Computed values

At the HSE06 on r²SCAN geometries level, interstitial ruthenium atom at the Frank partial dislocation bounding an extrinsic stacking fault in Si (space group #227) (Burgers vector 1/3⟨111⟩, line along ⟨110⟩, fault plane (111), core structure: 5/7 ring, with every atom fourfold, one defect per 15.4 Å of line) (remark: the same calculation in r2SCAN missed its lab check) shows a binding energy to the dislocation (positive = attractive) at a Fermi level 0.19 eV above the VBM of 1.14 eV and a binding energy to the dislocation (positive = attractive) at a Fermi level 0.8 eV above the VBM of 1.14 eV.

According to rev-vdW-DF2, the surface step CoH(PF3)4(ads) → CoH(PF3)3(ads) + PF3(ads) on Co/Si-terminated CoSi(100) with a preadsorbed N(CH3)2 coverage of 2.6 nm⁻² (1.56 nm² cell) (remark: this method missed its lab check on clean surfaces' barriers; only an estimate, as no saddle converged; the clean surface's value is doubtful) has a ΔETS relative to the clean surface (gas-phase reference for both) of 0.72 eV.

At the HSE06 on r²SCAN+rVV10 geometries level, antipolar orthorhombic (Pbca) Hf0.5Zr0.5O2 with Gd on 12.5% of the cation sites and F on 6.25% of the anion sites (stress-free, one quasi-random Hf14Zr14Gd4O60F4 cell) (remark: not checked against measurements; 4f levels left out) shows a highest occupied state relative to that of the ferroelectric Pca2_1 phase (anion alignment) of -0.04 eV and a conduction band minimum relative to that of the polar Pca21 phase (aligned at the anions) of -0.12 eV.

According to PBEsol, yttrium replacing tantalum at the pure screw (1/2)⟨111⟩ dislocation in Ta (space group #229) (Burgers vector 1/2⟨111⟩, line along ⟨111⟩, one defect per 8.5 Å of line) has an Y nearest-neighbour distance in bulk of 2.92 Å and a net charge on the yttrium atom from Löwdin population analysis, in the bulk of -0.34 e.

At the r²SCAN+rVV10 level, the reaction O-GaCl2* + H → O-GaCl* + HCl (ligand's removal by a hydrogen atom; following O-H* + GaCl3 → O-GaCl2* + HCl; the grafted Ga is bonded to one O and one OH of the surface) on α-cristobalite SiO2(101) with 4.9 single silanols per nm² (1.63 nm² cell) (remark: not checked against measurements) shows an E_ads before reaction (negative = bound) of -0.10 eV, an energy of the separated products relative to the separated reactants of -0.01 eV, an energy of reaction from isolated reactants to adsorbed products, before any product desorbs of -0.41 eV and a product desorption energy of 0.40 eV.

According to HSE06, a rhenium dopant on a lead site (Re_Pb) in tetragonal PbTiO3 (remark: this charge state isn't settled) has a shortest Re–O separation, defect charge +4 of 1.66 Å, a Re displacement from the ideal lattice site, charge state +4 of 0.82 Å, a shortest Re–O separation, defect charge +2 of 1.94 Å, a Re displacement from the ideal lattice site, charge state +2 of 0.63 Å, a shortest Re–O separation, defect charge 0 of 2.02 Å and a Re displacement from the ideal lattice site, charge state 0 of 1.50 Å.

At the rev-vdW-DF2 level, AlH2(EtCp) adsorbed on Al-terminated NiAl(100) (remark: this method missed its lab check; an adsorbate's ring lies on the surface, and has nearly left its metal) shows a chemisorption or physisorption energy (negative if bound) of -3.49 eV and an E_f [reference phases: Al(s), CH4(g), H2(g)] of 4.23 eV.

According to r²SCAN on HSE06 geometries, F on O's site next to La on Hf's site in HfO2 (space group Pca21) (charge +1, spin 1/2, on the O site with 3 Hf at a mean 2.10 Å, about C1 symmetry, nucleus: La with 7 O at 2.29 to 2.97 Å and 1 F at 2.46 Å, part of the defect, 2.31 Å from the atom with the most spin) (remark: a lower, rearranged state exists; the electron may be partly the host's own) has a Voronoi atomic spin population ρ of 0.034 electrons.

At the rev-vdW-DF2 level, the reaction RuF5* → RuF4* + F* on Al-terminated RuAl(100) precovered with 2.8 CH3CH(CH2)CH3 per nm² (1.07 nm² cell) shows a length of the breaking Ru-F bond in the transition state of 2.73 Å, an abs(ν_imag) at the TS, rigid slab of 186 cm⁻¹, a transition-state net Bader charge of the adsorbate of -3.29 e and a ZPE correction to the forward barrier of -0.04 eV.

At the LAK on r²SCAN geometries level, an O atom (of a hydroxyl; neighbours Zn at 1.95 Å (which has 4 O), In at 2.26 Å (5 O), In at 2.47 Å (7 O); H at 0.972 Å; 0.97 Å from the defect) at interstitial H (charge -1; as a hydroxyl; nearest metals Zn at 2.6 Å, In at 2.8 Å, Ga at 2.8 Å, In at 2.8 Å and Zn at 2.9 Å) in non-crystalline In–Ga–Zn oxide with [In]:[Ga]:[Zn] = 3:1:2 (remark: such values missed their lab check; a learned potential made the glass; it may ionize in a larger cell; metals trap two of the electrons, and in HSE06 such forms are almost never as stable as charge +1) shows a NQCC C_Q for ¹⁷O of -7.12 MHz and a ηQ of 0.12.

According to HSE06, the magnesium–hydrogen complex (Mg_Si–H_i) in 4H-SiC (space group #186) (on the quasi-cubic site of Si, net spin 1 μB at charge 0 and 0 μB at charge -1) (remark: such values missed their lab check) has a Franck–Condon shift dFC in charge state 0, from the geometry of charge state -1 of 0.29 eV, an electron–phonon coupling strength (Huang–Rhys factor) in charge state 0, from the geometry of charge state -1 of 4.3, an effective harmonic phonon energy of the q = 0 potential energy curve in the 0/-1 configuration coordinate diagram of 56 meV, a Franck–Condon shift dFC in charge state -1, from the geometry of charge state 0 of 0.36 eV, an electron–phonon coupling strength (Huang–Rhys factor) in charge state -1, from the geometry of charge state 0 of 5.1 and an effective harmonic phonon energy of the q = -1 potential energy curve in the 0/-1 configuration coordinate diagram of 64 meV.

According to r²SCAN + T-matrix, As on O's site in α-Al2O3 (space group R-3c) (charge +5, As relaxed off the site, like an interstitial beside a vacancy) (remark: not checked against measurements; the defect's scattering is probably a little low; a charged defect's resonance can depend on the cell's size) has a lowest phonon resonance frequency (sharp or broad resonance) in the scattering phase shifts of 1.8 THz.

At the r²SCAN+rVV10 level, perovskite CaTiO3 with 4 La for Ca and 4 Sc for Ti in 8 formula units (one quasi-random cell, stress-free, space group P1, pseudocubic axes a ≤ b ≤ c) (remark: not checked against measurements; the perovskite cell's tilts and polarity may come from its cation order) shows an average cation–anion–cation bond angle between linked octahedra of 152.3 ° and a max(abs(α − 90°), abs(β − 90°), abs(γ − 90°)) of 0.9 °.

At the PW6B95-D3(BJ)//ωB97X-D3(BJ) level, the gas-phase ligand exchange Ta(CH3)3Cl2 + SiH3N(CH3)2 → Ta(N(CH3)2)(CH3)3Cl + SiH3Cl (remark: not checked against measurements) shows an enthalpy of reaction at 298 K of 23.4 kJ/mol.

According to r2SCAN, an O atom (bonded to 2 In and 1 Ga; 3.82 Å from the defect) at an O vacancy holding two H (charge +2; as one H on metal and a hydroxyl; the missing O was bonded to 2 In and 2 Ga; nearest metals Ga at 2.0 Å, In at 2.3 Å, Ga at 2.3 Å, In at 3.0 Å and In at 3.3 Å) in a-InGaO (In:Ga = 1:1) (remark: such values missed their lab check; a learned potential made the glass) has a NQCC C_Q for ¹⁷O of 5.96 MHz and a ηQ of 0.21.

According to r²SCAN molecular dynamics, a primary knock-on molybdenum atom in MoS2 (2H polytype, bonded to 6 S, 150-atom cell at 0 K, at r2SCAN+rVV10's lattice, kicked along [-1 0.5 0.5 0.29], 24° from pointing at a bonded neighbour, on a line that passes 1.0 Å from the S atom 2.2 Å ahead) (remark: not checked against measurements; from the kinematics of one head-on collision with a free atom) has an E_min of Xe ions to transfer Ed (any surviving defect) of 20.2 eV and a threshold electron energy for any lasting knock-on damage of 557 keV.